compound	symmetry	method	result
orthorhombic NaCaAs	Pnma, no. 62	HSE06	theoretical least direct gap 1.79 eV; theoretical band gap with spin-orbit coupling 1.73 eV
orthorhombic La2CrN4	Pnma, no. 62	HSE06	theoretical least direct gap 2.52 eV; theoretical band gap with spin-orbit coupling 2.44 eV
SrB5O7F3	Cmc21	r²SCAN	theoretical least direct gap 7.41 eV
triclinic C8H20N14Ni	P-1, no. 2	HSE06	theoretical least direct gap 2.36 eV
triclinic C15H15Br2NO4	P-1, no. 2	HSE06	theoretical least direct gap 4.03 eV; theoretical band gap with spin-orbit coupling 4.02 eV
K2TlScF6	R-3	HSE06	theoretical least direct gap 6.08 eV; theoretical band gap with spin-orbit coupling 5.83 eV; theoretical least direct gap with spin-orbit coupling 5.83 eV
monoclinic SbBO3	C2/c, no. 15	r2SCAN+rVV10	theoretical least direct gap 3.92 eV; theoretical band gap with spin-orbit coupling 3.87 eV
C14H7ClN4O5	P-1	HSE06	theoretical least direct gap 3.24 eV; theoretical band gap with spin-orbit coupling 3.24 eV
monoclinic Ac2MgSnO6	P2_1/c, no. 14	HSE06	theoretical least direct gap 5.62 eV; theoretical band gap with spin-orbit coupling 5.36 eV; theoretical least direct gap with spin-orbit coupling 5.52 eV
hexagonal Rb3CoO3	P6_3/m, no. 176	HSE06	theoretical least direct gap 3.21 eV
monoclinic BaMgSiSe4	P2_1/m, no. 11	HSE06	theoretical least direct gap 2.67 eV; theoretical band gap with spin-orbit coupling 2.46 eV
tetragonal BaAu2Te2	I4_1/amd, no. 141	HSE06	theoretical least direct gap 1.77 eV; theoretical band gap with spin-orbit coupling 1.69 eV; theoretical least direct gap with spin-orbit coupling 1.69 eV